Calculated properties

Crystal; Symmetry; Method; Formation energy per atom [eV atom⁻¹]
MnFeB; No. 63; r2SCAN meta-GGA; -0.27
La2Au4Ga3Al; No. 115; r2SCAN meta-GGA; -0.78
TiNiB; No. 63; r2SCAN meta-GGA; -0.71
SrLa2AlN; P4/mmm; r²SCAN+rVV10; -0.78
Ni5Zn2Si; No. 139; r2SCAN meta-GGA; -0.31
CsAc(SO4)2; P21/m; r2SCAN meta-GGA; -2.31
FePtInO6; P42nm; r²SCAN+U; -1.13
Ti2MnFe; Fm-3m; r2SCAN meta-GGA; -0.15
Ba2Mg3Ag2; No. 12; r2SCAN meta-GGA; -0.13
K(O2)F2; C2/m; r²SCAN+rVV10; -1.23
Th(SO4)2·9H2O; No. 11; r²SCAN+rVV10; -1.43
TiPd2Zn; No. 225; r2SCAN meta-GGA; -0.60